- stannite Cu₂S₄SiZn in I4̄2m, #121: r2SCAN electronic permittivity by r2SCAN 6.76
- Cu₂KNbSe₄ in Ama2, #40: r2SCAN electronic permittivity by r2SCAN 5.93
- CaLu₂O₄ in Pnma, #62: r2SCAN electronic permittivity by r2SCAN 4.00
- Th2S3-type O₃Ti₂ in Pnma, #62: r2SCAN electronic permittivity by r2SCAN 16.72; vs experiment: O3Ti2 (R-3c): electronic permittivity 27.7 (along c, IR reflectance oscillator fit)
- α-GaGeTe: r2SCAN electronic permittivity by r2SCAN 10.40
- BaFSbSe₂ in P1̄, #2: r2SCAN electronic permittivity by r2SCAN 5.97
- zinc-blende Ge₀.₅Si₀.₅: r2SCAN electronic permittivity by r2SCAN 12.95
- Ba₂InO₆Sb in Fm3̄m, #225: r2SCAN electronic permittivity by r2SCAN 4.24
- Ga₁₀MgO₁₆ in R3m, #160: r2SCAN electronic permittivity by r2SCAN 3.71
- Ag₃Cl₇Pb₂ in Cm, #8: r2SCAN electronic permittivity by r2SCAN 4.67
- In2TeS2 in I41md: r2SCAN electronic permittivity by r2SCAN 5.53
- Ba₃Bi₂NbO₉ in C2/m, #12: r2SCAN electronic permittivity by r2SCAN 6.27
- As₄CdGa₄S in R3m, #160: r2SCAN electronic permittivity by r2SCAN 10.35
- Ag₂O₇W₂ in P1̄, #2: r2SCAN electronic permittivity by r2SCAN 5.01
- AgAlCd₂S₄ in I4̄2m, #121: r2SCAN electronic permittivity by r2SCAN 5.34
- As₃Ga₂In in Cc, #9: r2SCAN electronic permittivity by r2SCAN 12.02
- O₆RaSrTi₂ in P4/mmm, #123: r2SCAN electronic permittivity by r2SCAN 5.92
- BeO₂Zn in I4̄2d, #122: r2SCAN electronic permittivity by r2SCAN 3.58
- K₂O₆TeZr in Fm3̄m, #225: r2SCAN electronic permittivity by r2SCAN 3.94
- F₄MgSr in Cmc2₁, #36: r2SCAN electronic permittivity by r2SCAN 2.10
- BeSb₂Sn in I4̄2d, #122: r2SCAN electronic permittivity by r2SCAN 13.98
- RbSn3As3 in Pnma: r2SCAN electronic permittivity by r2SCAN 10.37
- ordered MgSn₀.₅Si₀.₅As₂ in I4̄, #82: r2SCAN electronic permittivity by r2SCAN 9.23
- OPb₂Se in P2₁/m, #11: r2SCAN electronic permittivity by r2SCAN 7.91
- Ca₂Ge₇O₁₆ in P4̄b2, #117: r2SCAN electronic permittivity by r2SCAN 3.30
- CaGeO₅Sn in C2/c, #15: r2SCAN electronic permittivity by r2SCAN 3.45
- AsBBa₃O₃ in P6₃/mmc, #194: r2SCAN electronic permittivity by r2SCAN 4.84
- Ba3Pb2(BO3)3Cl in C2221: r2SCAN electronic permittivity by r2SCAN 3.62
- Mg₃SSe₂ in Cc, #9: r2SCAN electronic permittivity by r2SCAN 4.09
- Mg3ZnTe4 in I-42m: r2SCAN electronic permittivity by r2SCAN 5.55
- Be₂GaLiSe₄ in I4̄2m, #121: r2SCAN electronic permittivity by r2SCAN 5.67
- PtSi3P2 in P1: r2SCAN electronic permittivity by r2SCAN 16.34